Calculated properties

Formula	System	Functional	Remark	Result
SiHF(ads) → SiH(ads) + F(ads) on Si-terminated CoSi2(111)	-	harmonic transition-state theory on optB88-vdW//rev-vdW-DF2	the same calculation in rev-vdW-DF2 missed its lab check on barriers	log10 of the forward rate constant in s⁻¹ at 200 °C 2.4; log10 of the forward rate constant in s⁻¹ at 300 °C 4.2; log10 of the forward rate constant in s⁻¹ at 400 °C 5.4; log10 of the site-normalized backward rate constant in s⁻¹ at unit coverages, 300 °C 7.2
the gas-phase dissociative electron attachment e⁻ + SiMe3(dmp) → SiMe3 + dmp⁻	dmp: 3-dimethylaminopropyl	PBE0-D3(BJ)//ωB97X-D3(BJ)	not checked against measurements	thermochemical threshold at 0 K 3.75 eV
amorphous InGaZnO4 (cooled at 270 K/ps)	In atom (neighbours O at 2.07, 2.08, 2.09, 2.16 and 2.57 Å; nearest metal Zn at 3.03 Å; 3.21 Å from the defect) at interstitial H (charge +1; as a hydroxyl; nearest metals Ga at 2.3 Å, Ga at 2.5 Å, In at 3.2 Å, Ga at 3.4 Å and In at 3.5 Å)	LAK ΔSCF on r2SCAN geometries	not checked against measurements; a learned potential made the glass; includes a lasting rearrangement of the glass; without the cell's charged background, about 0.2 eV higher per unit of positive charge	In 3d core-level binding energy shift relative to the In average in the defect-free film 0.75 eV
a-SiO2 with a surface OH coverage of 4.1 per nm²	tricarbonyl(2,3-dimethylbutadiene)ruthenium adsorbed on a full inhibitor layer of bis(dimethylamino)dimethylsilane (bound by SiMe2(NMe2)2 + H* → SiC4H12N* + C2H7N; 2.1 per nm²), less one molecule per cell,, 1.45 nm² cell, gas at 10 Pa	transition-state theory on r2SCAN+rVV10	not checked against measurements; one patch of a glass that a learned potential made; the reference layer relaxed to a lower form; the slab has a lower form; with estimated vibrations	common logarithm of the fraction of sites occupied by the intact molecule at equilibrium at 250 °C, disregarding reactions -9.2
amorphous Al2O3 surface at a coverage of 7.2 OH per nm²	P atom (in Cl2P; bonded to 2 Cl, and to O of the surface) of reacted PCl3 (split into Cl2P (on O) and HCl (with H from the slab, with no bond to the surface)), coverage 0.90 per nm²	HSE06 ΔSCF on r2SCAN+rVV10 geometries	its lab check passed, but had no case like this; one small patch, and a learned potential made the glass; the surface is metastable, as it has a lower form; other products may be lower	P 2p3/2 core-electron binding energy (CEBE) from the adsorbate-free substrate's vacuum level on a scale anchored to one measured line 138.21 eV
loss of neutral FCO from C2F5COF⁻ to form C2F5⁻ in the gas phase	parent molecule: pentafluoropropionyl fluoride	ωB97M-V//ωB97X-D3(BJ)	not checked against measurements	ΔE of dissociation at 0 K 2.46 eV
polar orthorhombic (Pca21) HfO2 with Pb on 6.25% of the cation sites and compensating vacancies on 3.12% of the O sites	stress-free, one quasi-random Hf30Pb2O62 cell, uniform polarization reversal with the polar and spacer layers swapping roles	LDA	not checked against measurements	transition-state energy for polarization switching, relative to the initial polar state 79.7 meV per formula unit; energy offset of the reversed-polarization state from the starting state, without dopant migration 59.8 meV per formula unit; switched charge density along c divided by two (Ps) 50.7 μC cm⁻²
bare TiN(100) against amorphous SiO2 terminated by 4.1 OH per nm²	initial uptake of bis(cyclopentadienyl)dihydridomolybdenum after the inhibitor bis(dimethylamino)dimethylsilane (100 Pa; a full layer wherever it stays), precursor at 10 Pa	transition-state theory on rev-vdW-DF2//r2SCAN+rVV10 (no better than guessing on published processes)	this method missed its lab check on sticking probabilities; first steps on ideal surfaces, not a film's selectivity; one patch of a glass that a learned potential made; the slab has a lower form; this approach missed its lab check on selectivity; uptake on SiO2 is rough; uptake on TiN(100) may be too low	log₁₀ of the uptake selectivity ratio, TiN(100) over SiO2, at 150 °C 32.5; log₁₀ of the uptake selectivity ratio, TiN(100) over SiO2, at 250 °C 27.1
interstitial N at the coincidence interface of NiAl(110) with bcc Ta(110)	one solute atom per 0.70 nm², matched at 2:3 surface cells, rotated by 0°, Ta strained by 0.1% and 0.1%	r²SCAN	not checked against measurements; an idealized interface, with no sites tried inside the Ta; the conductor would break within itself first	free surface segregation energy, bulk NiAl interstitial site → NiAl fracture surface (negative when surface-bound) -1.80 eV
Ru(0001) with a quarter monolayer of atomic oxygen adsorbed at hcp hollows in a (2×2) arrangement	C atom (bonded to 3 H and Si; C-Si 1.87 Å) of intact adsorbed SiMe3(NMe2), coverage 0.99 per nm²	RPBE ΔSCF on r2SCAN+rVV10 geometries	not checked against measurements	shift in carbon 1s binding energy, after adding the work function of the surface without adsorbate, from that of C bonded to 3 H and one Si in N,N-dimethyltrimethylsilylamine vapour -0.85 eV
Br-atom loss on electron ionization of gaseous WBr2 (products: WBr⁺ + Br + 2 e⁻)	-	PBE0-D3(BJ)//ωB97X-D3(BJ)	not checked against measurements	thermochemical threshold at 0 K 11.73 eV
polar orthorhombic (Pca21) HfO2 with Ca on 3.12% of the cation sites and compensating vacancies on 1.56% of the O sites	(001) film at -2% biaxial strain, one quasi-random Hf31CaO63 cell, uniform polarization reversal with oxygen crossing the cation planes, through Pbcm	PBEsol	the same calculation in r2SCAN+rVV10 missed its lab check; real films switch at far lower fields	intrinsic Ec from the steepest slope of the path (forward) 21.7 MV/cm; backward intrinsic coercive field (maximum-slope estimate from the switching path) 21.6 MV/cm